Simulation summary

NO adlayer on the Mo(110) surface, surface cell area 1.12 nm²
functional: optB88-vdW//rev-vdW-DF2
mean adsorption energy per adsorbate at 0.9 per nm² (negative values mean binding): -3.80 eV
mean adsorption energy per adsorbate at 3.6 per nm² (negative values mean binding): -3.86 eV
mean adsorption energy per adsorbate at 5.3 per nm² (negative values mean binding): -3.67 eV
mean adsorption energy per adsorbate at 7.1 per nm² (negative values mean binding): -3.41 eV
mean adsorption energy per adsorbate at 8.9 per nm² (negative values mean binding): -3.08 eV
mean adsorption energy per adsorbate at 10.7 per nm² (negative values mean binding): -2.88 eV

amorphous HfO<sub>2</sub> with 6.7 OH per 100 Å² of surface, reaction O-H* + Hf(MeCp)2Me2 → O-Hf(MeCp)Me2* + MeCpH (Hf(MeCp)2Me2 = dimethylbis(methylcyclopentadienyl)hafnium) at a full inhibitor layer of butanethiol (bound by BuSH + OH* → C4H9S* + H2O; 3.3 per nm²), less one molecule per cell,, at a gas pressure of 10 Pa, in a 1.19 nm² simulation cell
functional: transition-state theory on ωB97M-V//r²SCAN+rVV10
remark: not checked against measurements; an unconfirmed saddle; one patch of a glass that a learned potential made; with estimated vibrations
log10 of the rate constant from the adsorbed state in s⁻¹ at 250 °C: -0.7

amorphous InZnO_x (In/Zn = 2/1), O atom (bonded to 4 In; 3.28 Å from the defect) at an O vacancy holding one H (charge +1; as H on metal; the missing O was bonded to 2 In and 2 Zn; nearest metals In at 2.1 Å, Zn at 2.2 Å, Zn at 2.6 Å, In at 2.6 Å and Zn at 3.3 Å)
functional: r2SCAN meta-GGA
remark: such values missed their lab check; a learned potential made the glass
¹⁷O C_Q: -2.29 MHz
η<sub>Q</sub>: 0.60

InGaZnO4 (space group P2/m), interstitial F next to interstitial F, Ga and Zn ordered in rows, charge -1, spin 1/2, about Cs symmetry, nucleus: O with 1 Ga at 1.97 Å and 3 In at 2.15 to 2.24 Å, 2.48 Å from the atom with the most spin, mean of 2 alike
functional: PBEsol on HSE06 geometries
remark: this charge is never the stable one
a<sub>iso</sub>(¹⁷O): -5.18 MHz
anisotropic part b of the ¹⁷O hyperfine interaction (A∥ = a<sub>iso</sub> + 2b): -8.66 MHz
quadrupolar coupling constant χ of oxygen-17: -1.13 MHz
Voronoi spin population of the atom: 0.051 electrons

amorphous GaZnO_x (Ga/Zn = 5/1), Ga atom (neighbours O at 1.78, 1.82, 1.88 and 1.88 Å; nearest metal Ga at 2.98 Å; 4.59 Å from the defect) at an O vacancy (charge +1; the missing O was bonded to 2 Ga and 1 Zn; nearest metals Ga at 1.9 Å, Ga at 1.9 Å, Zn at 2.6 Å, Ga at 3.1 Å and Ga at 3.3 Å)
functional: HSE06 on r²SCAN geometries
remark: a learned potential made the glass; this form is never the stable one in HSE06
atomic s spin population ρ<sub>s</sub> in the PAW sphere: 0.003 electrons
spin-up minus spin-down p occupancy of the atom's PAW sphere: 0.005 electrons
d-orbital spin population in the atom's PAW sphere: 0.001 electrons

zinc-blende cadmium sulphide (space group No. 216), O<sub>i</sub> center
functional: DD-RSH-CAM
minimum O–S interatomic distance in charge state +1: 1.52 Å
minimum O–S interatomic distance in charge state 0: 1.59 Å
minimum O–Cd interatomic distance in charge state -2: 2.18 Å

diamond (carbon), W<sub>i</sub> center
functional: G0W0 from r²SCAN + r²SCAN relaxation energies
remark: a lower state may be missing; not converged with the cell's size; spin-orbit coupling matters here, and is left out; less sure for a partly filled d or f shell; the host's gap may be too narrow; not checked against measurements
(+/0) CTL above the VBM: 1.19 eV
acceptor ionization energy (0/−): 5.08 eV

thermal ALD of ruthenium films on Ru(0001) from Ru<sub>3</sub>(CO)<sub>12</sub>, with H<sub>2</sub>O as the second reactant, doses: 10 Pa for 2 s then 100 Pa for 10 s, with 5 s purges
functional: a mean-field microkinetic model on rev-vdW-DF2 (worse than guessing on published processes)
remark: this model missed its lab check; the model has no sink for the precursor's carbon, so any that stays limits growth; unlimited, CVD-like growth from an endless supply of gas, with solid C favoured
net areal density of Ru atoms added per cycle at 200 °C: 1200 atoms/nm²
net areal density of Ru atoms added per cycle at 300 °C: 160000 atoms/nm²
net areal density of Ru atoms added per cycle at 400 °C: 140000 atoms/nm²

scandium trialuminide (Al<sub>3</sub>Sc) (space group No. 221), bound He–vacancy pair, with the vacancy on the Al site,, He adjacent to 8 Al and 4 Sc
functional: r2SCAN meta-GGA
lowest of the three local vibrational mode energies of He (host atoms fixed): 39 meV
second-lowest of the three local vibrational mode energies of He (host atoms fixed): 39 meV
highest vibrational mode energy ħω of He (host atoms fixed): 50 meV

thermal ALD of Rh on Rh(111) from Rh(C2H4)2(acac), then NH3, doses: 10 Pa for 2 s then 100 Pa for 10 s, with 5 s purges, acac: acetylacetonate
functional: a mean-field microkinetic model on r²SCAN+rVV10//rev-vdW-DF2 (worse than guessing on published processes)
remark: this model missed its lab check; the model has no sink for the precursor's carbon, so any that stays limits growth; saturation is unsure, as dense layers rebuild the surface; the slab's lower magnetic state isn't used
ALD window lower temperature limit, 50–400 °C scan: 375 °C

Ce-doped polar orthorhombic ZrO<sub>2</sub> (Pca2₁) with Ce on 6.25% of cation sites, (111) film, +3% epitaxial strain, one Zr<sub>30</sub>Ce<sub>2</sub>O<sub>64</sub> SQS supercell
functional: r²SCAN+rVV10
remark: not checked against measurements
a-axis lattice constant: 5.357 Å
b-axis lattice parameter: 5.156 Å
unit-cell parameter c: 5.159 Å

sodium interstitial in amorphous SrTiO<sub>3</sub>, in charge state +1, mean value across supercells
functional: r2SCAN meta-GGA
remark: a learned potential made the glass
Q<sub>Bader</sub>(Na) at the saddle point of the migration path: 0.86 e
total spin moment at the transition state (TS) of the hop: 0 μB
distance between Na and the closest neighboring atom in the activated state of migration: 2.12 Å
network deformation energy of the glass in the activated state of the diffusion hop: 1.24 eV

bixbyite indium(III) oxide, F<sub>O</sub> center, charge +1, atom: In with 5 O at 2.12 to 2.17 Å and 1 F at 2.29 Å, 2.3 Å from the defect
functional: PBEsol ΔSCF on r²SCAN geometries
remark: such values missed their lab check, which had only other elements
In 3d XPS chemical shift vs. the equivalent site in the defect-free crystal: 0.61 eV
In 3d core-level binding energy shift relative to the average over In sites in the perfect crystal: 0.57 eV

gas-phase dissociative electron attachment e⁻ + Zr(OtBu)2 → Zr(OtBu)⁻ + OtBu
functional: r²SCAN-D4//ωB97X-D3(BJ)
remark: not checked against measurements
E<sub>th</sub> (thermochemical, 0 K): 4.49 eV

corundum (aluminum oxide), nearest-neighbor C<sub>Al</sub>–C<sub>O</sub> pair, charge +3, C1 symmetry, local vibrational mode: the highest of 4, shared by the defect's C and C
functional: PBEsol at r²SCAN's lattice
remark: its lab check passed, but had no case like this; the structure may be metastable in r2SCAN
ω<sub>harm</sub>: 1293 cm-1

ordered Hf<sub>0.5</sub>Zr<sub>0.5</sub>O<sub>2</sub> (space group No. 7), nearest-neighbor H<sub>i</sub>–H<sub>i</sub> pair, polar orthorhombic phase, Hf and Zr in alternate (001) planes, charge -1, spin 1/2, about C1 symmetry, nucleus: Zr with 7 O at 2.06 to 2.33 Å and 1 H at 2.22 Å, 3.71 Å from the atom with the most spin
functional: DD-PBE0 on HSE06 geometries
remark: this charge is never the stable one
Voronoi spin population of the atom: 0.150 electrons